According to HSE06-D3(BJ)//r2SCAN+rVV10 with a CCSD(T) cluster correction, the etch step (*Si)(*SiF)2SiF + F2(g) → (*Si)(*SiF)SiF2 + *SiF2 (F2 breaking the Si-Si chain bond) on Si(110), with one F on each top Si atom (1.25 nm² cell) (remark: not checked against measurements) has an adsorption energy before reaction (negative if bound) of -0.08 eV.

At the r2SCAN+rVV10 level, the reaction O-Ta(NMe2)4* + H2 → O-TaH(NMe2)3* + HNMe2 (co-reactant's ligand exchange; following O-H* + Ta(NMe2)5 → O-Ta(NMe2)4* + HNMe2; the grafted Ta is bonded to one O of the surface) on α-cristobalite SiO2(101) surface with 4.9 single silanol groups/nm² (computational cell spanning 1.63 nm^2) (remark: not checked against measurements) shows an adsorption energy before reaction (negative if bound) of -0.05 eV, a reaction energy (from the separated reactants to the separated products) of 0.85 eV, a reaction energy (from the separated reactants to the separated products, at the best site found) of 0.64 eV, a reaction energy (from the separated reactants to the adsorbed products, before desorption) of -0.23 eV and a desorption energy of the gaseous product of 1.08 eV.

According to rev-vdW-DF2//r2SCAN+rVV10, the etch step (*Ge)(*GeH)2GeF + HF(g) → (*GeH)2GeF2 + *GeH (HF breaking the Ge-Ge back bond) on slab of Ge(110) whose top-layer atoms are each capped with one H (lateral cell size: 1.36 nm²) (remark: not checked against measurements) has an adsorption energy before reaction (negative if bound) of -0.39 eV and a reaction energy (from the separated reactants to the product) of -0.01 eV.

According to rev-vdW-DF2//r2SCAN+rVV10, the etch step (*N)SiF3 + HF(g) → *NH + SiF4(g) (HF breaking the last Si-N back bond; once the site has reacted with 2 HF) on amorphous Si3N4 surface terminated with 4.3 NH2 and 4.3 NH per nm² (Si site, reactant r(Si-F) = 1.57, 1.58, 1.59 Å and r(Si-N) = 1.68 Å, rupture of the 1.68 Å bond, A_cell = 1.16 nm²) (remark: not checked against measurements; one patch of a glass that a learned potential made; one site of one small amorphous model; the reference surface relaxed to a lower form; the surface is metastable, as it has a lower form) has an adsorption energy before reaction (negative if bound) of -0.80 eV.

According to HSE06-D3(BJ)//r2SCAN+rVV10, the ligand transfer F* + B(CH3)3 → CH3* + BF(CH3)2, which hands CH3 to a top Al atom (originally bonded to 2 O and 2 F) on amorphous Al2O3 with 7.2 F/nm² (in-plane supercell area: 1.11 nm2) (remark: not checked against measurements; one patch of a glass that a learned potential made; the surface is metastable, as it has a lower form) has an adsorption energy before reaction (negative if bound) of -0.49 eV, a reaction energy (from the separated reactants to the separated products) of 0.20 eV, a reaction energy (from the separated reactants to the adsorbed products, before desorption) of -0.01 eV and a desorption energy of the gaseous product of 0.21 eV.

At the r2SCAN+rVV10 level, the reaction Mg(C5H5)2(g) + H* → MgC5H5* + C5H6(g) (exchange with a surface group; the molecule's C atom bonds to the surface group's H atom, and the rest of the molecule stays on the surface) at a surface N atom on hydrogen-terminated InN(000-1) surface (H on 3 of every 4 surface atoms, 1.30 nm² slab cell) (remark: not checked against measurements) shows an adsorption energy before reaction (negative if bound) of -1.11 eV, a reaction energy (from the separated reactants to the separated products) of 0.20 eV, a reaction energy (from the separated reactants to the adsorbed products, before desorption) of 0.22 eV and a desorption energy of the gaseous product of -0.02 eV.

At the rev-vdW-DF2//r2SCAN+rVV10 level, the reaction C2H2(g) → C2H2* (addition to dangling bonds; one C atom bonds to the bare site) at a bare C atom on otherwise H-covered diamond(001)-2×1 (co-adsorbed H on an adjacent C, slab supercell with 1.01 nm² surface area per side) (remark: not checked against measurements) shows an adsorption energy before reaction (negative if bound) of -0.23 eV and a reaction energy (from the separated reactants to the product) of -1.40 eV.